Calculated properties

At the PBEsol+SOC level, Sc<sub>8</sub>AsP<sub>3</sub>Sb<sub>4</sub> (#139) shows a formation energy per atom of -1.14 eV per atom.

At the LDA level, Cs3Cu2I (P4/mmm) shows a formation energy per atom of -0.27 eV per atom.

At the N12 level, Ti4C5 (I4/m) (remark: doubtful: it includes the strain energy of another functional's geometry) shows a formation energy per atom of 0.09 eV per atom.

According to PET-OMat-S (machine-learned potential), Tl<sub>2</sub>ScYSe<sub>4</sub> (#10) has a formation energy per atom of -1.33 eV per atom.

According to HSE06, BeHg<sub>2</sub>Te<sub>3</sub> (#164) has a formation energy per atom of 0.02 eV per atom.

According to PBEsol, AgSi<sub>2</sub>Sb<sub>2</sub>As (#9) has a formation energy per atom of 0.17 eV per atom.

According to HSE06, InTlK<sub>2</sub>Sb<sub>2</sub> (#8) has a formation energy per atom of -0.37 eV per atom.

At the PET-OMAD-S (machine-learned potential) level, PtSn<sub>2</sub>TaS<sub>8</sub> (#156) (remark: doubtful: it includes the strain energy of another functional's geometry) shows a formation energy per atom of -0.57 eV per atom.

At the HSE06 level, InCs<sub>2</sub>F<sub>5</sub> (#123) shows a formation energy per atom of -2.82 eV per atom.

According to LDA, MoTiGe<sub>2</sub>Si<sub>2</sub> (#22) has a formation energy per atom of -0.44 eV per atom.

According to r²SCAN, SnPtCd<sub>2</sub> (#36) has a formation energy per atom of -0.29 eV per atom.

According to PET-OMAD-S (machine-learned potential), HgGa4As4S (R3m) has a formation energy per atom of -0.31 eV per atom.

At the LDA level, Ni5GeS2 (I4/mmm) (remark: doubtful: it includes the strain energy of another functional's geometry) shows a formation energy per atom of -0.43 eV per atom.

At the vdW-DF2 level, Bi2MnAlO6 (P4/mmm) (remark: doubtful: it includes the strain energy of another functional's geometry) shows a formation energy per atom of -1.83 eV per atom.

At the r2SCAN+rVV10 level, Ni<sub>2</sub>PtCoSi<sub>5</sub> (#156) shows a formation energy per atom of -0.36 eV per atom.

According to PBEsol, MoZr<sub>3</sub>C<sub>4</sub> (#166) has a formation energy per atom of -0.70 eV per atom.

At the WC level, La3Zn4Sn2 (C2/m) (remark: doubtful: it includes the strain energy of another functional's geometry) shows a formation energy per atom of -0.48 eV per atom.

According to rev-vdW-DF2, C<sub>6</sub>Cl<sub>3</sub>F<sub>3</sub> (#15) has a formation energy per atom of -0.50 eV per atom.

At the SOGGA level, AlIn<sub>6</sub>As<sub>6</sub>Sb (#160) shows a formation energy per atom of -0.12 eV per atom.

At the LDA level, CsVSb (P4/nmm) (remark: doubtful: it includes the strain energy of another functional's geometry) shows a formation energy per atom of -0.08 eV per atom.

At the r²SCAN level, Ag<sub>6</sub>Si (#166) shows a formation energy per atom of 0.14 eV per atom.

At the r²SCAN level, In<sub>2</sub>CuAg<sub>2</sub>Ni (#156) shows a formation energy per atom of 0.03 eV per atom.

According to HSE06, NbSrS<sub>3</sub> (#221) has a formation energy per atom of -1.45 eV per atom.

At the r²SCAN level, Al<sub>2</sub>Ru (#225) shows a formation energy per atom of -0.37 eV per atom.